Formula  Symmetry  Theory  Remark  ΔH_f [eV per atom]
LiPbCoH6  No. 156  PBEsol  -  -0.08
Ge3S4Te2  No. 164  HSE06  doubtful: it includes the strain energy of another functional's geometry  -0.02